Task: estimate the r²SCAN + T-matrix and Boltzmann transport result for Ru on Si's site in 4H-SiC in P63mc (4H polytype, hexagonal (h) Si site, neutral, 1e20 defects/cm³) (remark: this method missed its lab check).
Answer: mean phonon-defect scattering rate (2 THz) 0.85 ns⁻¹, mean phonon-defect scattering rate (3 THz) 9.6 ns⁻¹, mean phonon-defect scattering rate (4 THz) 230 ns⁻¹, mean phonon-defect scattering rate (6 THz) 100 ns⁻¹, mean phonon-defect scattering rate (8 THz) 65 ns⁻¹ and mean phonon-defect scattering rate (12 THz) 77 ns⁻¹